| Formula | Symmetry | Case | Functional | Remark | Result |
|---|---|---|---|---|---|
| potassium silver selenide K5AgSe3 | P-62m | - | PET-OMat-S (machine-learned potential) | - | average volume per atom 37.8 Å3/atom |
| Ge2CO2 | I-4m2 | (001)-plane biaxial strain: -1.6% | PBE+D3(BJ) | - | average volume per atom 12.0 Å3/atom |
| VSe2 | - | sheet | LDA | - | DOS within ~0.2 eV of EF 0.815 states/eV per atom |
| β-Ge3N4 | P6_3/m | (0001)-plane biaxial strain: +1% | RPBE | - | calculated electronic band gap 1.99 eV |
| ordered W0.5Mo0.5N | P3m1 | (0001)-plane biaxial strain: +1.5% | LDA | - | DOS within ~0.2 eV of EF 0.349 states/eV per atom; average in-plane normal stress (+ tensile, − compressive) 11.21 GPa |
| Cd3SSeTe | I4mm | - | PBEsol | - | average volume per atom 23.4 Å3/atom |
| Nb4WC2N3 | P-6m2 | - | MACE-MPA-0 (machine-learned potential) | - | heat of formation -0.68 eV atom⁻¹ |
| In4SSeTe4 | C2/m | at 4 GPa | PBE+D3(BJ) | - | average volume per atom 25.5 Å3/atom |
| Si2VMo2N5 | R3m | -0.75% uniaxial strain along [0001] | LDA | - | DOS within ~0.2 eV of EF 0.466 states/eV per atom |
| K6BiSbO8 | P2 | - | PBE | - | heat of formation -1.50 eV atom⁻¹ |
| ScAgZr2O6 | I-42m | on the lattice of ScAgTi2O6 | PBEsol | - | effective mass of electrons 0.53 m₀ |
| KCr4Mn3O12 | Im-3 | - | PBE+U | - | average volume per atom 10.4 Å3/atom |
| WTi2 intermetallic | I4/mmm | biaxially strained by +1.5% in the (001) plane, cell otherwise fixed | PET-OMAD-S (machine-learned potential) | - | strain energy 6.808 meV per atom; average in-plane normal stress (+ tensile, − compressive) 4.415 GPa |
| ordered In0.25Ga0.5Sc0.25N | P-42m | under uniaxial strain of -2% in the [100] direction | PBEsol | - | average volume per atom 13.0 Å3/atom |
| rhombohedral perovskite BiAlO3 | - | - | PBE | without LO-TO splitting | highest Γ-point phonon frequency 696 1/cm |
| PdMg intermetallic | Pm-3m | lattice fixed to that of PdAl | r²SCAN+SOC | - | calculated electronic band gap 0.00 eV |
| FeNi5 | P-3m1 | - | EAM (force field) | - | arithmetic mean of the Voigt and Reuss shear moduli 73.85 GPa; Hill Young's modulus EH 193.1 GPa; elastic tensor component C11 300.9 GPa; elastic tensor component C12 115.2 GPa; elastic tensor component C13 86.21 GPa; elastic tensor component C33 324.8 GPa |
| 1T-NbTe2 | P-3m1 | (0001)-plane biaxial strain: +1.5% | PBE+D3(BJ) | - | out-of-plane strain ε⊥ for the (0001) orientation -1.071 % |
| WPF | P-6m2 | - | PBE+D3(BJ) | - | DOS within ~0.2 eV of EF 0.911 states/eV per atom |
| MoSTe | - | sheet, -2% biaxial strain in its plane | PBE+SOC | - | calculated smallest direct gap 1.502 eV |
| strontium aluminum zirconium oxide SrAl2ZrO6 | P4/mmm | - | LAK | - | directional harmonic mean hole mass ⟨1/mh*⟩⁻¹ 0.825 m₀ |
| B6N5P | R3 | - | GFN1-xTB (tight binding) | - | average volume per atom 6.9 Å3/atom |
| TiWN | Cm | - | SCAN | doubtful: it includes the strain energy of another functional's geometry | heat of formation -0.92 eV atom⁻¹ |
| sulvanite Cu3TaTe4 | - | - | PBE | - | effective mass of electrons 1.00 m₀ |
| TaMoS3Se | P3m1 | (0001)-plane biaxial strain: +1% | rev-vdW-DF2 | - | average volume per atom 19.6 Å3/atom |
| SnZr5N8 | R-3m | - | MACE-MPA-0 (machine-learned potential) | - | K0 154 GPa |
| W2Si3C5 | P3m1 | - | PBEsol | - | DOS within ~0.2 eV of EF 0.352 states/eV per atom |
| HfSTe | - | sheet, +0.5% biaxial strain in its plane | MACE-MPA-0 (machine-learned potential) | without LO-TO splitting | highest Γ-point phonon frequency 260 1/cm |
| cubic double perovskite Ba2YNbO6 | - | - | PET-OMat-S (machine-learned potential) | - | K0 133 GPa |
| RuCrCoSi | F-43m | - | PBEsol | - | average volume per atom 11.8 Å3/atom |
| rock-salt CaSe | Fm-3m | - | PBE | - | average volume per atom 26.4 Å3/atom |
| GeSi11 | Pmm2 | - | PET-OMAD-S (machine-learned potential) | - | K0 86 GPa |